{"compound": "Co2NiCuAl4", "space_group": "Pmm2", "method": "MACE-MPA-0 (machine-learned potential)", "Voigt–Reuss–Hill shear modulus [GPa]": 76.29, "Young's modulus E in the Hill approximation [GPa]": 199.1, "Poisson's ratio νH in the Hill approximation": 0.305, "aggregate compressional wave velocity VP [km/s]": 6.723, "aggregate shear-wave velocity VS [km/s]": 3.563, "Debye temperature ΘD from the average sound velocity [K]": 517.6}
{"compound": "Ag₄Cu", "space_group": "No. 71", "method": "DFT-r2SCAN", "V/N [Å^3/atom]": 16}
{"compound": "CFe₂RuZn", "space_group": "No. 123", "method": "DFT-r2SCAN", "net spin moment [μB per atom]": 0.9}
{"compound": "In₂Se₃Zr", "space_group": "No. 11", "method": "rev-vdW-DF2", "V/N [Å^3/atom]": 27}